Simulation summary

C3IrN3Ra3 [P63/m] was studied in r²SCAN, where its Ir 5d electron count per atom (filled states) equals 7.8, its occupied Ir 5d band centre relative to the VBM equals -3.61 eV, its C 2p electron count per atom (filled states) equals 2.7, its occupied C 2p band centre relative to the VBM equals -5.89 eV, its N 2p electron count per atom (filled states) equals 3.9 and its occupied N 2p band centre relative to the VBM equals -5.21 eV.
Within r2SCAN+rVV10, FrLiS [P4/nmm] is found to have a S 3p electron count per atom (filled states) of 5.4 and an occupied S 3p band centre relative to the VBM of -0.86 eV.
Rh4Sn6Zr [I-42m] was studied in r²SCAN, where its imaginary part of the interband dielectric function at 3 eV equals 17 and its imaginary part of the interband dielectric function at 5 eV equals 10.
EuO7ScSi2 [C2] was studied in r²SCAN, where its Eu 5d electron count per atom (filled states) equals 1.1, its occupied Eu 5d band centre relative to the VBM equals -3.12 eV, its Eu 4f electron count per atom (filled states) equals 6.2, its occupied Eu 4f band centre relative to the VBM equals -0.88 eV, its Sc 3d electron count per atom (filled states) equals 1.1 and its occupied Sc 3d band centre relative to the VBM equals -3.06 eV.
Cl2TaTe2 [C2/m] was studied in r2SCAN+rVV10 shifted to the HSE06 gap, where its computed onset–gap separation (E_onset − E_gap) equals 0.05 eV, its energy at which direct absorption first reaches 10 per micrometre equals 2.26 eV, its α at 589 nm (direct transitions only) equals 1.9 per μm and its η_max of an ideal 0.5 μm thick solar cell (direct transitions only) equals 16.4 %.
GaInN2 [Pmc21] was studied in r²SCAN, where its In 5s electron count per atom (filled states) equals 0.8, its occupied In 5s band centre relative to the VBM equals -5.72 eV, its In 5p electron count per atom (filled states) equals 0.9, its occupied In 5p band centre relative to the VBM equals -3.01 eV, its Ga 4s electron count per atom (filled states) equals 0.8 and its occupied Ga 4s band centre relative to the VBM equals -7.33 eV.
AgBiCuF6 [C2/c] was studied in r2SCAN+U, where its Ag 4d electron count per atom (filled states) equals 9.9, its occupied Ag 4d band centre relative to the VBM equals -0.82 eV, its Bi 6s electron count per atom (filled states) equals 1.9, its occupied Bi 6s band centre relative to the VBM equals -8.59 eV, its Bi 6p electron count per atom (filled states) equals 0.9 and its occupied Bi 6p band centre relative to the VBM equals -5.23 eV.
Within r²SCAN, EuLaRu4Si4 [P4/mmm] is found to have a ΔHf of -0.88 eV atom⁻¹.